Simulation summary

Calculations on antipolar orthorhombic (Pbca) ZrO<sub>2</sub> doped with 6.25 cat.% La, charge-compensated by oxygen vacancies on 1.56% of the O sites (ε<sub>xx</sub> = ε<sub>yy</sub> = -3% referred to the polar phase's (001) plane, this phase's own lowest-energy orientation, one SQS realization, Zr<sub>30</sub>La<sub>2</sub>O<sub>63</sub>) with LDA (remark: not checked against measurements) yield a relative energy with respect to the ferroelectric Pca2_1 film of -71.9 meV per formula unit.

With r2SCAN+rVV10, we obtain for a cluster of 3 gold atoms on hydroxylated monoclinic HfO<sub>2</sub>(-111) with 2.3 terminal OH per nm² and 2.3 bridging OH per nm² (unreacted with the surface) (remark: this method missed its lab check) an energy of the non-flat (heaped or upright) geometry referenced to the flat-lying geometry of 0.71 eV.

Calculations on an In atom (bonded to 5 O; 3.11 Å from the defect) at interstitial H (charge +1; as a hydroxyl; nearest metals Ga at 2.3 Å, Ga at 2.6 Å, In at 2.6 Å, In at 3.0 Å and Ga at 3.0 Å) in In-Ga-Zn oxide (amorphous, 2:3:1 metal atomic ratio) with LAK on r2SCAN geometries (remark: such values missed their lab check, which had only other elements; a learned potential made the glass) yield a ¹¹⁵In nuclear quadrupole coupling constant (C_Q) of 163 MHz.

Calculations on the band of the antisymmetric deformation of CH3 bonded to Si (mixed with the umbrella of CH3 bonded to N; 6 modes per cell) at the reacting site after the step SiMe3(NMe2) → SiMe3* + NMe2* on clean Rh(111) surface (computational cell 1.0 nm² in area) with r2SCAN+rVV10 (remark: such values missed their lab check in r2SCAN+rVV10; the product may have lower forms) yield a harmonic band position averaged over modes with intensities as weights of 1422 cm^-1 and a harmonic frequency of the deuterated isotopologue (D replacing H) of 1028 cm^-1.

Calculations on Sb on Si's site next to Se on Si's site in diamond cubic Si in Fd-3m (charge 0, spin 1/2, about C3v symmetry, nucleus: Si with 4 Si at 2.34 to 2.36 Å, 5.79 Å from the atom with the most spin, mean of 3 alike) with DD-PBE0 on HSE06 geometries (remark: probably depends on the cell's size; the isotropic part lacks core polarization) yield an isotropic ²⁹Si hyperfine parameter A<sub>iso</sub> of -20.1 MHz and a ²⁹Si anisotropic hyperfine parameter b (with A∥ = a + 2b) of -0.46 MHz.

With LC-ωPBE-D3(BJ)/SMD//B3LYP-D4, we obtain for the aqueous oxidation of the Si-Sb bond of SiH2(OH)-SbH2 (a cluster model of antimony-doped silicon) by H2O2 with HCl (+3 explicit H2O, [etchant] = 1 mol/L, preassociated, alternative to the lowest path, stepwise oxidation) (remark: this method missed its lab check; rough, as a constrained structure stands in for a saddle) a free energy of activation ΔG<sub>act</sub> (25 °C, max. rise from reactants or any prior minimum) of 113.7 kJ mol⁻¹.

With r2SCAN with half a core hole, we obtain for an O atom (neighbours Zn at 2.04 Å (which has 5 O), Zn at 2.04 Å (5 O), In at 2.11 Å (5 O), In at 2.13 Å (6 O)) in In-Ga-Zn oxide (amorphous, 2:1:2 metal atomic ratio) (melt-quench model no. 5, without defects, 1 eV smearing, energy calibration from the experimental ZnO peak position) (remark: not checked against measurements; a learned potential made the glass) a cross section at the 1st of 4 maxima in the O K-edge NEXAFS spectrum of 0.81 Mb, a cross section at the 2nd of 4 maxima in the O K-edge NEXAFS of 1.20 Mb, a peak absorption cross section σ<sub>peak</sub> at the oxygen K edge (3rd peak out of 4) of 0.80 Mb and a photoabsorption cross-section σ at O K-edge peak 4 of 4 of 0.54 Mb.

With r²SCAN, we obtain for Mo at the coincidence interface of Cu(111) with Ru(0001) (substituting for Cu 3.2 Å from the interface plane, one solute atom per 0.72 nm², matched at 13:12 surface cells, rotated by 16.1°, Ru strained by -2.7% and -2.7%) (remark: not checked against measurements; an idealized interface, with no sites tried inside the Ru) a solute segregation energy, referenced to a substitutional site in bulk Cu (negative values favour segregation) of -0.29 eV.

Calculations on the reaction cyclo[C(CH2O)CHCHCHCH]* → cyclo[C(CHO)CHCHCHCH]* + H* on Pt(111) with harmonic transition-state theory on r2SCAN+rVV10//rev-vdW-DF2 (remark: the same calculation in rev-vdW-DF2 missed its lab check on barriers) yield a base-10 logarithm of the forward reaction rate constant in s⁻¹ at 200 °C of 10.9, a base-10 logarithm of the forward reaction rate constant in s⁻¹ at 300 °C of 11.3, a base-10 logarithm of the forward reaction rate constant in s⁻¹ at 400 °C of 11.6 and a log10(k<sub>rev</sub>/s⁻¹) at 300 °C, per site at unit coverages of 4.4.

Calculations on an ordered substitutional alloy with Sn occupying 1/16 of the Ge sites in Ge in #227 (neutral Ge<sub>15</sub>Sn supercell, space group R3m, uniaxial tension along [111], all other stress components relaxed) with r²SCAN yield an E<sub>strain</sub> at tensile strain ε = 1% of 1.0 meV atom⁻¹, an E<sub>strain</sub> at tensile strain ε = 2.5% of 6.4 meV atom⁻¹, an E<sub>strain</sub> at tensile strain ε = 5% of 24.5 meV atom⁻¹, an E<sub>strain</sub> at tensile strain ε = 7.5% of 52.4 meV atom⁻¹, an E<sub>strain</sub> at tensile strain ε = 10% of 88.3 meV atom⁻¹ and an E<sub>strain</sub> at tensile strain ε = 12.5% of 130.8 meV atom⁻¹.

Calculations on a Cl atom (in BCl2; bonded to B) of reacted BCl3 (split into BCl2 (on Al and O) and Cl (on Al)) on bare amorphous Al2O3 (coverage 0.90 per nm²) with r2SCAN+rVV10 (remark: one small patch, and a learned potential made the glass; other products may be lower) yield a d(Cl–B) of 1.79 Å and a perpendicular height above the outermost heavy atom of the adsorbate-free substrate of 2.3 Å.

Calculations on the oxygen-transfer redox reaction NiCl<sub>2</sub>(g) + N<sub>2</sub>O(g) → NiOCl<sub>2</sub>(g) + N<sub>2</sub>(g) with PW6B95-D3(BJ) on a saddle from the learned potential OrbMol-v2 (remark: not checked against measurements; DFT didn't confirm this saddle; a far lower saddle may exist) yield an electronic energy of the transition state with respect to the separated reactants, triplet pathway of 192.8 kJ mol⁻¹.

With HISS, we obtain for F_O in a-InGaZnO<sub>4</sub> (O site originally coordinated by Ga (1.86 Å), Zn (1.97 Å) and In (2.21 Å), E<sub>F</sub> at the CBM, referenced to ½F<sub>2</sub> and ½O<sub>2</sub>) (remark: a learned potential made the glass; not checked against measurements; one site in one model; includes a lasting rearrangement of the glass) an energy of formation for charge state +1 of -0.58 eV.

Calculations on the Al(CH<sub>3</sub>)<sub>3</sub>* → Al(CH<sub>3</sub>)<sub>2</sub>* + CH<sub>3</sub>* step on a mixed Al/Sc-terminated Al<sub>3</sub>Sc(111) slab carrying 3.0 co-adsorbed Cp per nm² (slab area 2.03 × 10⁻¹⁴ cm² per cell) with harmonic transition-state theory on RPBE//rev-vdW-DF2 (remark: the surface itself rearranges; may include a further rebuilding of the surface) yield a log10(k<sub>rev</sub>/s⁻¹) at 300 °C, per site at unit coverages of 1.8 and a log10 γ (reaction probability per gas-phase collision with the surface, no blocking by the layer, 300 °C) of -22.4.

With PBE0-D3(BJ)/SMD//B3LYP-D4, we obtain for the aqueous F⁻ etching step breaking the Si-O bond of Si(OH)<sub>3</sub>-OSi(CH<sub>3</sub>)<sub>3</sub> (silylated oxide or low-k film cluster model) (3 extra explicit H2O, [etchant] = 1 M, associative pathway) (remark: this method missed its lab check; the change with temperature is unreliable) a log10 of the per-bond transition state theory rate in s⁻¹ at 80 °C in 1 M etchant of -0.3.

Calculations on SiH2I adsorbed on Si-terminated IrSi(011) (axes b < a < c) precovered with 4.4 PF3 per nm² (slab area 1.57 × 10⁻¹⁴ cm² per cell) with rev-vdW-DF2 (remark: an adsorbed state may be short-lived) yield a shortest bond from adsorbate Si to surface Si of 2.41 Å, a smallest bond length between H of the adsorbate and Si of the surface of 1.81 Å, a d<sub>max</sub>(Si-H) within the adsorbate of 1.61 Å and a length of the Si–I bond in the adsorbed state of 2.49 Å.

Calculations on I:CdS in the wurtzite (P6₃mc) phase at [I] = 1.2×10²¹ cm⁻³ (6.25% of the S sites) (periodically arranged neutral impurities, cell dimensions from r2SCAN+rVV10 for the undoped crystal, no spin-orbit interaction) with TASK on r2SCAN geometries (remark: the same calculation in HSE06 missed its lab check) yield a theoretical change in E<sub>g</sub> with doping (host-like valence edge to host-like conduction edge) of -0.136 eV.

With rev-vdW-DF2, we obtain for NiCp(NO) adsorbed on Si-terminated NiSi2(111) precovered with 5.2 CH3 per nm² (1.15 nm² cell) a smallest bond length between Ni of the adsorbate and Si of the surface of 2.26 Å, a smallest bond length between N of the adsorbate and Si of the surface of 1.85 Å, a smallest bond length between N of the adsorbate and Ni of the surface of 1.99 Å, a smallest bond length between O of the adsorbate and Si of the surface of 1.75 Å, a d<sub>max</sub>(Ni-C) within the adsorbate of 2.19 Å and a maximum C-C bond length within the adsorbate of 1.44 Å.

Calculations on F on O's site next to Zr on Sc's site in cubic Sc2O3 in Ia-3 (in its lowest form at each charge) with r²SCAN (remark: the supercell may bias an open shell's anisotropy; not checked against measurements) yield a minimum principal component of the elastic dipole tensor, charge state +1, Fermi level at the valence band maximum (positive for expansion) of 4.9 eV, a P<sub>2</sub> (principal elastic dipole components ordered P<sub>1</sub> ≤ P<sub>2</sub> ≤ P<sub>3</sub>, positive = expansive), q = +1, E<sub>F</sub> = E<sub>VBM</sub> of 5.6 eV and a maximum eigenvalue of the elastic dipole tensor P<sub>ij</sub> for q = +1 and E<sub>F</sub> = E<sub>VBM</sub> (positive = expansive) of 7.4 eV.

With DD-r2SCAN, we obtain for Si on As's site next to a vacancy of Ga in zinc-blende GaAs in F-43m (net spin 0 μB at charge -2 and 1 μB at charge -3) (remark: the pair isn't bound at some charges; such values missed their lab check) a vertical emission energy for radiative electron capture at charge state -2 of 0.10 eV, a vertical photoionisation energy for electron release from charge state -3 of 0.39 eV, an E<sub>em</sub> for hole capture at q = -3 (vertical, if radiative) of 0.96 eV and a vertical photoionization energy for hole emission from charge state -2 of 1.25 eV.

Calculations on Mo-on-Si substitution at the tetragonal-MoSi<sub>2</sub>(110)/Ti(0001) coincidence interface (one antisite defect in every 0.71 nm², 4:9 surface cells coincident, 0.1° twist, Ti lattice strained by 2.8% and 2.5%) with r²SCAN (remark: not checked against measurements; an idealized interface, with no sites tried inside the Ti; a lower, rearranged form isn't counted; the conductor would break within itself first) yield a free-surface segregation energy from a substitutional site in bulk MoSi2 (negative if bound) (antisite atom on the Ti fracture surface) of -0.51 eV.

Calculations on a Ga atom (with a share of the trapped electrons; neighbours O at 1.84, 1.90 and 1.91 Å; nearest metal Ga at 2.47 Å; 1.73 Å from the defect) at an O vacancy (charge 0; the missing O was bonded to 3 Ga; nearest metals Ga at 1.4 Å, Ga at 1.7 Å, Ga at 2.1 Å, Ga at 3.1 Å and Ga at 3.6 Å) in non-crystalline In-Ga oxide of metal composition In:Ga = 1:5 with r²SCAN (remark: not checked against measurements; a learned potential made the glass; with the core hole its sign may differ) yield an initial-state Ga 1s core-level binding energy shift relative to the Ga average in the defect-free film of 0.03 eV and an initial-state Ga 1s core-level binding energy shift relative to the same atom in the defect-free structure of -0.01 eV.

With r2SCAN+rVV10, we obtain for the (100) surface of Si<sub>0.5</sub>Ge<sub>0.5</sub>, reconstructed p(2×2) with buckled dimers and initially bare, after adsorbing 9.8 Cl per square nanometre (periodic surface cell, 1.23 nm² in area) (remark: a rebuilt layer, which a real surface needn't reach; from a provisional projection; one random arrangement of the alloy) an ICOHP_avg of unbroken back bonds to Ge and Si (pre-modification, surface Si that bonds to 1 added Cl) of -5.51 eV and an ICOHP_avg of unbroken back bonds to Ge and Si (modified surface, surface Si bonded to 1 added Cl) of -5.18 eV.

With ωB97X-D3(BJ), we obtain for the gas-phase oxidative addition Rh(acac) + Cl2 → Rh(acac)Cl2 (acac: acetylacetonate) a reacting Cl–Cl bond distance in reactant 2 of 1.98 Å, a Mayer bond order (MBO) of the second reactant's reacting Cl–Cl bond of 1.10 and a Hirshfeld charge of the reacting Cl atom in the second reactant of 0 e.